First-principles data

formula & symmetry & theory & energy width of the hyperbolic regime [eV] & C* value in CIELAB colour space & CIELAB lightness & a* & colour coordinate b* & plasma energy (minimum over polarisation directions) [eV] \\
\hline
Pt7S8 & Pmmm & r²SCAN+rVV10 & 0.00 & 2 & 69 & 0.00 & -2 & 1.20 \\
Na3Pd & Pnma & r2SCAN & 0.00 & 2 & 84 & -1 & 2 & 3.73 \\
Al₉Ga₆Mg₃Ho₂ & R3̄m & r2SCAN & 0.00 & 1 & 91 & 0.00 & 0.0 & 5.16 \\
LiRh3Ge6 & P-3m1 & r2SCAN & 0.00 & 7 & 77 & 5 & 4 & 5.41 \\